Simulation summary

DFT (r2SCAN) gives the (101) surface of barium hafnium tantalum oxide Ba8Hf3Ta4O24 in I4/mmm a surface energy γ of 1.1 J/m². DFT (r2SCAN) gives Hf2Pt2Cu2InAl(100) in P-4m2 a surface energy γ of 1.7 J/m². r2SCAN+rVV10 gives CsGaSe2-mC64(001) in C2/c a surface energy γ of 0.3 J/m². DFT (r2SCAN) predicts that the (001) surface of vanadium oxide V4O7 in P-1 has a surface energy γ of 1.1 J/m². DFT (r2SCAN) gives the (11-1) surface of Sr-La-Ni-Ru compound Sr2La4Ni7Ru5 in C2/m (spin polarization neglected) a surface energy γ of 1.1 J/m². DFT (r2SCAN) predicts that the (31-2) surface of barium tungsten oxide Ba4WO7 in C2/c has a surface energy γ of 0.6 J/m². DFT (r2SCAN) gives the (011) surface of Mg3Zn16AlO(OH)20F19 in P1 a surface energy γ of 0.7 J/m². DFT (r2SCAN) predicts that the (211) surface of lutetium nickel arsenide LuNi4As2 in P4_2/mnm (spin polarization neglected) has a surface energy γ of 1.5 J/m². DFT (LDA) predicts that the (10-3) surface of yttrium hafnium nitride Y4Hf5N10 in P2/m has a surface energy γ of 1.7 J/m². DFT (r2SCAN) predicts that the (118) surface of Ac5Ni6Rh4B10C5 in I-4m2 (no spin) has a surface energy γ of 1.3 J/m². DFT (r2SCAN) gives the (001) surface of titanium gold carbide Ti4Au5C3 in Pmmn a surface energy γ of 1.0 J/m². r2SCAN+U gives the (001) surface of Fe2O2(TeO3) in P-1 a surface energy γ of 0.2 J/m². DFT (r2SCAN) predicts that the (0001) surface of Ir5Al4Si2 in P-3m1 has a surface energy γ of 1.2 J/m². DFT (r2SCAN) gives the (01-18) surface of Y2ThO4ClF in P-3m1 a surface energy γ of 0.5 J/m². r2SCAN+rVV10 predicts that Al4Sb3As(311) in P-43m has a surface energy γ of 0.9 J/m². r2SCAN+U gives BaMn(SO4)2(01-12) in P321 a surface energy γ of 0.5 J/m². DFT (r2SCAN) predicts that the (0001) surface of HfTa2C2 in P-3m1 (remark: perhaps lowered by a distortion) has a surface energy γ of 2.5 J/m². DFT (r2SCAN) predicts that LiBaTeF(103) in P4/nmm has a surface energy γ of 0.5 J/m². DFT (r2SCAN) predicts that Sc2CSe(10-12) in P6_3/mmc has a surface energy γ of 1.3 J/m². DFT (r2SCAN) gives BeGaSiBN4(101) in I-4 a surface energy γ of 2.7 J/m². r2SCAN+rVV10 gives the (32-2) surface of thallium silver magnesium telluride TlAgMg3Te5 in P1 a surface energy γ of 0.4 J/m². DFT (r2SCAN) gives monazite-type LaAsO4(110) a surface energy γ of 0.6 J/m². DFT (r2SCAN) gives the (010) surface of Hf-Zr-Pd-Au compound HfZrPd2Au4 in P2/c a surface energy γ of 1.4 J/m². DFT (r2SCAN) predicts that the (021) surface of TiO2-II in Pbcn has a surface energy γ of 1.1 J/m². In the lab, TiO2 (rutile, P42/mnm) shows a mean surface energy of 2.2 J/m² (surface enthalpy). DFT (r2SCAN) gives the (111) surface of half-Heusler ZrNiSn in F-43m (no spin) a surface energy γ of 1.9 J/m². r2SCAN+rVV10 gives Hg2Cd2TeSe3(114) in P-4m2 a surface energy γ of 0.3 J/m². DFT (r2SCAN) predicts that the (010) surface of Sr-Co-Al compound SrCoAl4 in Cmcm (spin polarization neglected) has a surface energy γ of 1.0 J/m². DFT (r2SCAN) predicts that the (311) surface of Ti-Fe-Co compound Ti8Fe8Co15 in F-43m has a surface energy γ of 2.7 J/m². DFT (r2SCAN) gives the (311) surface of Ca8Ga12O25(O2) in Cmm2 a surface energy γ of 1.1 J/m². DFT (r2SCAN) predicts that spinel MgGa2O4(310) has a surface energy γ of 1.6 J/m². DFT (r2SCAN) gives the (10-11) surface of MgRh2Sn2 in P-3m1 a surface energy γ of 1.2 J/m². DFT (r2SCAN) gives the (105) surface of strontium aluminum germanide SrAl2Ge2 in I4/mmm a surface energy γ of 0.6 J/m².